DFT (r2SCAN) predicts that a freestanding 0.59-nm-thick (001)-oriented thin film of AsTa (I4₁md, #109) (thickness: 4 atomic layers, surfaces: nonequivalent, top termination: Ta, temperature: 300 K, current direction: less conductive in-plane <100>) (remark: not checked against measurements; magnetic here, unlike the bulk, perhaps spuriously) has a ballistic conductance per width (Fermi level shifted by -0.2 eV) of 4.21 G₀/nm, a ballistic conductance per width (Fermi level shifted by -0.1 eV) of 3.60 G₀/nm, a ballistic conductance per width (Fermi level shifted by +0.1 eV) of 3.07 G₀/nm and a ballistic conductance per width (Fermi level shifted by +0.2 eV) of 3.10 G₀/nm. r²SCAN+rVV10 predicts that one H2 molecule in phosphosilicate glass with one P to eight Si (modelled as Si32P4O74) (remark: not checked against measurements; the glass is a bond-switching model) has a solution energy at the lowest site (from the free gas, negative if bound, median over 5 cells) of -0.13 eV and a solution energy at the lowest site with zero-point energy (from the free gas, negative if bound, median over 5 cells) of -0.07 eV.